We ran PBEsol + a Boltzmann-Landauer line model on a polycrystalline hcp Ru interconnect line with a 1 nm nonconducting liner (trench twice as deep as wide, 295 K, diffuse walls, no grain boundaries) (remark: not checked against measurements; some of the line model's inputs missed their lab checks) and found that its per-length wire resistance in a 12 nm wide trench is 409 Ω/μm.